Simulation summary

NaCoFeF6 (P-31c, no. 163) / r2SCAN+U / formation energy -2.6 eV per atom
RbNiPaSe3 (Cmcm, no. 63) / r2SCAN+rVV10 / formation energy -1.4 eV per atom
NbNi2Zn (Fm-3m) / r²SCAN / formation energy -0.2 eV per atom
Ni5ZnP (P4/mmm, no. 123) / r²SCAN / formation energy -0.3 eV per atom
Hf5Mn4Pd (P4/mmm, no. 123) / r²SCAN / formation energy -0.2 eV per atom
MoCrP (Pnma, no. 62) / r²SCAN / formation energy -0.4 eV per atom
Ag2Au4Ga (C2/m) / r²SCAN / formation energy 0.0 eV per atom
RbNa2SnF8 (P2/m) / r²SCAN / formation energy -2.7 eV per atom
TlCuUTe4 (P2_1/m, no. 11) / r2SCAN+rVV10 / formation energy -0.5 eV per atom
Hg2AsCl2 (C2/m, no. 12) / r2SCAN+rVV10 / formation energy -0.6 eV per atom
La15Mg4Al (P4/mmm, no. 123) / r²SCAN / formation energy 0.0 eV per atom
Cs2NaCmI6 (Fm-3m, no. 225) / r2SCAN+rVV10 / formation energy -1.6 eV per atom